## Sr/Zr co-substituted GaN in the layered hexagonal phase, kept flat, with cation-site fractions of 4.17% and 4.17%, respectively, unstressed, disorder represented by a single Ga44Sr2Zr2N48 quasirandom cell
r²SCAN+rVV10 results
effective coordination number of Ga: 3.6
average bond length of Ga: 1.951 Å
effective coordination number of Sr: 4.7
average bond length of Sr: 2.352 Å
effective coordination number of Zr: 4.5
average bond length of Zr: 2.109 Å

## rock salt GaN with Zn on 37.5% of the cation sites and Mo on 12.5% of the cation sites, stress-free, one quasi-random Ga24Zn18Mo6N48 cell
r²SCAN+rVV10 results
effective coordination number of Ga: 5.2
average bond length of Ga: 2.079 Å
effective coordination number of Zn: 5.3
average bond length of Zn: 2.172 Å
effective coordination number of Mo: 4.2
average bond length of Mo: 1.935 Å

## Lu-substituted wurtzite GaN (33.3% cation-site substitution), (0001)-oriented film at +2% biaxial strain, single Ga32Lu16N48 special quasirandom structure
r²SCAN+rVV10 results
effective coordination number of Ga: 3.9
average bond length of Ga: 1.983 Å
effective coordination number of Lu: 4.1
average bond length of Lu: 2.189 Å
effective coordination number of N: 3.7
average bond length of N: 2.028 Å

## layered hexagonal (held flat) GaN with Cr on 25% of the cation sites, stress-free, one quasi-random Ga36Cr12N48 cell
r²SCAN+rVV10 results
remark: an electronic state is unsure
effective coordination number of Ga: 4.1
average bond length of Ga: 1.977 Å
effective coordination number of Cr: 4.7
average bond length of Cr: 2.023 Å
effective coordination number of N: 4.2
average bond length of N: 1.990 Å